[r2SCAN+rVV10 with HSE06 band edges] ordered Cd₀.₅Zn₀.₅Se (Cm), substitutional lithium impurity at the zinc site, 2a (0.75, 0, 0.24): transition level above valence band (0/-1) = 0.06 eV, transition level below conduction band (0/-1) = 1.79 eV
[r2SCAN with HSE06 band edges] Bi₂₅GaO₃₉ (P1), bismuth vacancy, 1a (0.25, 0.07, 0.58) (remark: further charges may be stable): transition level above valence band (+3/+2) = 0.17 eV, transition level below conduction band (+3/+2) = 3.26 eV, transition level above valence band (+2/-3) = 1.26 eV, transition level below conduction band (+2/-3) = 2.17 eV
[DFT (r2SCAN)] AgBiFe2O6(O2) (P1), (111) surface, ending in O over half a plane of O and FeO, from the bulk band edges: electron affinity = 5.4 eV
[DFT (r2SCAN)] LaMg2AuGa (I4mm), (101) surface, ending in La over Mg: work function = 2.6 eV
[DFT (r2SCAN)] Ti₈Al (I4/mmm), (1 1 0) surface plane, terminated by 3 Ti, with Ti₂Al beneath: moment within spheres of topmost atoms (Ti) = 0.68 μB
[hybrid DFT (HSE06)] SrSn4Te5 (Immm), (103) surface, ending in half a plane of SrTe over SnTe, from the bulk band edges: ionization potential = 4.1 eV
[hybrid DFT (HSE06)] CoSi₃P₃ (P2₁), (1 0 0) surface plane, terminated by half a plane of Si, with P beneath, from the bulk band edges: electron affinity = 3.9 eV
[r2SCAN+rVV10 with HSE06 band edges] ordered W₀.₅Mo₀.₅Se₂ (P6̄m2), selenium vacancy, 2i site at (2/3, 1/3, 0.37), under the growth conditions most favorable for the defect: formation energy with Fermi level at valence band top (charge 0) = 2.16 eV, formation energy with Fermi level at valence band top (charge -1) = 3.04 eV, formation energy with Fermi level at valence band top (charge -2) = 4.70 eV
[r2SCAN+U] wolframite nickel tungsten oxide, (0 1 0) surface plane, terminated by 2 O, with Ni beneath, from the bulk band edges: electron affinity = 3.8 eV
[r2SCAN with HSE06 band edges] zinc-blende boron monophosphide (F4̄3m), boron-on-phosphorus antisite, at the chemical potential limit most favorable to the defect (remark: further charges may be stable): formation energy with Fermi level in mid gap = 2.66 eV
[r2SCAN with HSE06 band edges] Sr2VN3 (C2/c), C on N's site, site 4e at 0 0.55 0.25, in the growth that favours it most (remark: further charges may be stable): formation energy with Fermi level at valence band top (charge 0) = 1.65 eV, formation energy with Fermi level at valence band top (charge -1) = 2.48 eV
[r2SCAN+rVV10] zinc-blende magnesium telluride, (1 0 0) surface plane, terminated by half a plane of Mg, with Te beneath: outer atoms move out from slab middle (Mg) = -2.53 Å